Computed values

formula & space group & system & functional & remark & result \\
\hline
tetragonal tungsten disilicide (WSi$_{2}$) & No. 139 & freestanding 0.68-nm-thick (110)-oriented thin film, 3 atomic planes, ordered array of 5.6 O adatoms per nm² on the upper surface & PBEsol + non-self-consistent spin-orbit coupling on rescaled r2SCAN geometries & - & DOS at E$_{F}$ per conductor atom 0.720 states/(eV atom) \\
CHF$_{2}$OCH$_{3}$(g) dissociating to CHF$_{2}$O(g) and CH$_{3}$(g) & - & parent molecule: difluoromethyl methyl ether & r2SCAN-D4//ωB97X-D3(BJ) & not checked against measurements & bond dissociation energy D_0 3.54 eV \\
orthorhombic Pt$_{2}$Ga & No. 51 & r²SCAN geometry, b < c < a setting & r2SCAN + spin-orbit coupling + Boltzmann transport with a constant mean free path & the same calculation in r2SCAN missed its lab check & low-field ordinary Hall constant at 295 K for a field applied along the a direction (positive if hole-like) 5.25 ×10⁻¹⁰ m³/C; 295 K ordinary Hall coeff. (low field, B along b, − for electrons, + for holes) -9.44 ×10⁻¹⁰ m³/C; 295 K low-field ordinary Hall coefficient (B along c, electrons negative, holes positive) 24.6 ×10⁻¹⁰ m³/C; orientation-averaged normal Hall coefficient at 295 K (low field, negative for n-type conduction) 6.82 ×10⁻¹⁰ m³/C \\
Ge on B's site beside a vacancy of N in free-standing monolayer h-BN & - & - & rev-vdW-DF2 & such values missed their lab check & transition level ε(2+/+) measured from the VBM -1.65 eV; (+2/+1) charge transition level relative to the vacuum level -7.63 eV; transition level ε(+/0) measured from the VBM -0.04 eV; (+1/0) charge transition level relative to the vacuum level -6.01 eV; transition level ε(0/−) measured from the VBM 3.95 eV; (0/-1) charge transition level relative to the vacuum level -2.02 eV \\
gaseous CoCp(N2)⁻ & - & doublet, anion of: (cyclopentadienyl)(dinitrogen)cobalt & ωB97X-D3(BJ) & - & zero point energy (ZPE) 2.436 eV \\
silicon (Si) & - & Ga–Ga defect pair ($\mathrm{Ga_{Si}}$–$\mathrm{Ga_{Si}}$), ground-state configuration in each charge state & r²SCAN & - & transition level ε(0/−) measured from the VBM 0.28 eV; linear pressure coefficient of ε(0/-1) − E$_{VBM}$ -11 meV/GPa; pressure coefficient of E$_{C}$ − ε(0/-1) -7 meV/GPa \\
amorphous Ta$_{2}$O$_{5}$ with 4.7×10¹⁴ OH/cm² & - & reaction [C6H6N]* + Ru(tmm)(CO)3 → [C6H6N]Ru(tmm)(CO)2* + CO (Ru(tmm)(CO)3 = tricarbonyl(trimethylenemethane)ruthenium) at a full inhibitor layer of aniline (bound by aniline + OH* → C6H6N* + H2O; 3.9 per nm²), less one molecule per cell,, cell footprint 1.27 nm² & optB88-vdW//r2SCAN+rVV10 & not checked against measurements; from a constrained structure, not a true saddle; one patch of a glass that a learned potential made; the slab has a lower form & ΔE$_{TS}$ (vs. separated reactants) 1.57 eV; activation energy from the adsorbed state 2.35 eV \\
gas-phase reaction Al(CH3CH(CH3)O)(CH3)2 + SiCl(OSiH3)3 → Al(CH3)2Cl + Si(OSiH3)3(OCH(CH3)2) & - & second reactant: a molecular model of a chloride; surface modeled: silica & ωB97X-D3(BJ) & - & entropy of activation at 298 K with respect to the free reactants (singlet channel, 1 bar standard state) -267.2 J/(mol K); change in zero-point energy on going from the free reactants to the singlet transition state 9.6 kJ/mol \\